Crystal & Symmetry & Case & Functional & Calculated band-gap energy [eV] & experimental value \\
\hline
Ti2ZrS4Se2 & P3m1, no. 156 & - & HSE12 & 0.71 & - \\
B4CO4 & I-4, no. 82 & at 10 gigapascals & LC-ωPBE & 12.65 & - \\
rhodium antimonide (Rh3Sb) & I4/mmm, no. 139 & - & vdW-DF-cx & 0.00 & - \\
cesium sodium aluminum bromide (Cs2NaAlBr6) & Fm-3m, no. 225 & - & DFT-HSE06 & 3.80 & - \\
LiSi2P3 & Imm2, no. 44 & under +2.25% shear between [001] and [100] & DFT-HSE06 & 0.78 & - \\
ordered Fe3Al0.5Ga0.5Si2 & I4/mmm, no. 139 & -1.5% uniaxial deformation along [001] & DFT-PBEsol & 0.00 & - \\
ordered MgSe0.4Te0.6 & I-4m2, no. 119 & -0.8% uniaxial deformation along [001] & DFT-HSE06 & 3.07 & - \\
Zn3CdSSe2Te & Pm & - & DFT-HSE06 & 1.47 & - \\
manganese telluride & Cmc21, no. 36 & (100)-plane biaxial strain: -2.4% & DD-RSH-CAM & 3.07 & unstrained MnTe (hexagonal, P63/mmc): optical gap = 1.35 eV (80 K, optical absorption) \\
Cd6SSe5 & P3m1, no. 156 & - & AM05 & 0.77 & - \\
intermetallic LaIrAl5 & P4/mmm, no. 123 & - & DFT (LDA) & 0.00 & - \\
magnesium metavanadate & C2/m, no. 12 & - & MS2 & 2.90 & - \\
NaBrF2 & P63/mmc, no. 194 & - & HSE12 & 3.65 & - \\
thortveitite-type yttrium disilicate & - & (100)-plane biaxial strain: -0.75% & vdW-DF3-opt2 & 4.71 & - \\
ZnIn3SbTe4 & P1, no. 1 & - & r2SCAN+D3(BJ) & 1.22 & - \\
Sc6CoNi3Zn2 & I4mm & +1.6% biaxial strain in the (001) plane & TM & 0.00 & - \\
intermetallic TiW2Pt2Al3 & P4mm, no. 99 & - & HISS+SOC & 0.00 & - \\
yttrium scandium aluminum nitride (YSc2AlN4) & Pmmm, no. 47 & - & PBE0 & 1.93 & - \\
Mg4ZnO5 & I4/m & +1.5% biaxial strain in the (100) plane, other dimensions held & DFT-HSE06 & 4.98 & - \\
magnesium zinc oxide (Mg5ZnO6) & R32, no. 155 & - & DFT-HSE06 & 4.40 & - \\
CsCaIrH6 & F-43m & - & DD-r2SCANH & 5.38 & - \\
BeS & P42/mnm & -0.5% uniaxial strain along [001] & DD-r2SCANH & 4.90 & unstrained BeS (F-43m): band gap = 5.5 eV \\
hafnium copper sulfide (HfCu3S4) & I-42m, no. 121 & constrained to the TiCu3S4 lattice & optB88-vdW & 0.00 & - \\
ordered Si0.5Ge0.5 & P-3m1, no. 164 & (0001)-plane biaxial strain: -1.5% & M05 & 1.64 & Si0.5Ge0.5 (alloy, amorphous): optical gap = 1.43 eV (film, hydrogenated a-Si,Ge:H, about 50 at.% Ge, magnetron sputtered, Tauc plot) \\
Hf2As3S & P4mm, no. 99 & - & DFT-HSE06 & 0.00 & - \\
yttrium gold zinc germanide (YAuZn2Ge) & I4mm, no. 107 & - & DFT-HSE06 & 0.00 & - \\
tin indium oxide (Sn3InO) & Pm-3m, no. 221 & +2% biaxial strain in (001), no Poisson relaxation & DFT-HSE06 & 0.00 & - \\
AgCuCdSiSe4 & I-4, no. 82 & +2.4% uniaxial deformation along [110] & DFT-HSE06 & 1.29 & - \\
Bi2O2Se & I4/mmm & at 5 GPa & PBE0 & 1.91 & - \\
silver indium telluride & P-4m2, no. 115 & - & r2SCAN0 & 1.56 & AgInTe2 (I-42d): band gap = 1.0 eV (approximate) \\
Al2BiAsTe4 & P2/m, no. 10 & - & HISS & 0.00 & - \\
Au2In3Sn & R3m & - & DFT-HSE06 & 0.00 & - \\